Simulation summary

compound, symmetry, case, functional, remark, electron band mass [m₀]
TiHfSr2O6, I4/m, -, GGA-PBE, doubtful, 0.81
Hg5CdS6, C2, -, PW91, -, 0.49
hafnium zirconate (HfZrO4), P21/m, "+1% uniaxial strain along [100], other dimensions held", DFT-LDA, -, 0.83
cadmium silicon diarsenide (CdSiAs2), I-42d, on the lattice of ZnSiAs2, MS2, -, 0.31
GeTi2O6, C2, -, GGA-PBEsol, doubtful, 1.84
GeSiO4, Cc, on the lattice of SnSiO4, mBJ, -, 0.66
La3Si2N3O4, Immm, -, GGA-PBE, -, 0.49
AlGaO3, P21, -, GGA-PBE, -, 0.41
Hf3Si3N8, Imm2, at 16 GPa, GLLB-SC, -, 0.55
HfSnSi2O8, Imm2, at 5 GPa, r²SCAN, -, 0.37
strontium aluminum niobate (Sr2AlNbO6), P4/mmm, -1% biaxial strain in the (100) plane, rSCAN, doubtful, 0.42
HgCsAs3O6, R3, -1% biaxial strain in the (0001) plane, r²SCAN, -, 0.95
lutetium orthotantalate (LuTaO4), P-4m2, -, r²SCAN, doubtful, 0.73
MnH2O2, P-3m1, on the lattice of MgH2O2, revTPSS, -, 0.38
CaH2O2, P-3m1, +1.5% biaxial strain in the (0001) plane, PBEsol+D3(BJ), -, 0.47
CsPbIBr2, P4/mmm, -, r2SCAN+D3(BJ), -, 0.18
MgAlSe2I, P2/m, -, TPSS, -, 0.18
Hf2GeSiO8, I-4, "+2% biaxial strain in the (100) plane, other dimensions held", GGA-PBE, -, 1.16
HfPtS4, C2/m, -, rVV10, -, 0.38
In3GaO6, R3, -, GGA-PBEsol, -, 0.16
orthorhombic calcium titanium trioxide, Pnma, -1% biaxial strain in the (001) plane, GGA-PBEsol, -, 0.74
GaBN2, R3m, at 20 GPa, WC, -, 0.43
AlGa2N3, Immm, -1% uniaxial strain along [001], GGA-PBEsol, -, 0.29
SnSi2O6, C2, -, r²SCAN, -, 0.58